DFT results

With LAK ΔSCF on r2SCAN geometries, we obtain for an O atom (of a hydroxyl; neighbours Ga at 1.91 Å (which has 4 O), Ga at 1.98 Å (5 O), In at 2.50 Å (6 O); H at 0.983 Å; 0.98 Å from the defect) at interstitial H (charge +1; as a hydroxyl; nearest metals Ga at 2.4 Å, Ga at 2.5 Å, Ga at 2.8 Å, Ga at 2.8 Å and In at 3.2 Å) in amorphous In-Ga-Zn-O (In:Ga:Zn = 2:3:1) (remark: a learned potential made the glass; without the cell's charged background, about 0.2 eV higher per unit of positive charge) a core-level O 1s binding-energy shift (relative to its element's mean in the defect-free film) of 2.16 eV.